Simulation summary

Q: What does r²SCAN give for KAlH4 (P4/mmm) (remark: the crystal is unstable)?
A: The energy required to liberate one H2 molecule is 0.20 eV per molecule.